{"formula": "B–O bond cleavage in adsorbed BO, leaving B* and O*, on Al3Ta(110) with Al termination", "xc": "optB88-vdW//rev-vdW-DF2", "remark": "not checked against measurements", "reaction energy with each species adsorbed separately [eV]": 0.69}
{"formula": "clean W(110)", "case": "reaction HfCl4 → HfCl3* + Cl* at a full inhibitor layer of bis(dimethylamino)dimethylsilane (bound by SiMe2(NMe2)2 → SiC4H12N* + C2H6N*; 1.3 per nm²), in-plane cell area 1.48 nm²", "xc": "optB88-vdW//r²SCAN+rVV10", "remark": "not checked against measurements; the inhibitors move aside, over an unknown barrier", "reaction energy with the products still adsorbed, referenced to the separated reactants [eV]": -0.82}
{"formula": "reaction CCC* → C2* + C* on the Si-terminated tetragonal MoSi2(112) surface", "xc": "r²SCAN+rVV10//rev-vdW-DF2", "remark": "not checked against measurements; the surface itself rearranges", "reaction energy with each species adsorbed separately [eV]": 1.32}
{"formula": "surface reaction CH3OH(ads) → CH3(ads) + OH(ads) on CO-covered Rh(111) (6.0 CO per nm²)", "case": "slab cell with a surface area of 1.01 nm²", "xc": "optB88-vdW//rev-vdW-DF2", "remark": "not checked against measurements", "reaction energy with each species adsorbed separately [eV]": 0.22}